DFT results

crystal	symmetry	case	method	remark	result
hexagonal LiO	-	Br_Li (site 2 of 2), 1 of 16 replaced	PBEsol	-	lattice constant c 7.769 Å; ⟨d⟩ from the doped site to its 6 NNs 2.389 Å; change in average atomic volume 13.67 %
rhombohedral Fe2Sb3(10-11) surface	R-3c	d_slab = 10.4 Å	AM05	doubtful: it includes the strain energy of another functional's geometry	specific surface energy 1.33 J m-2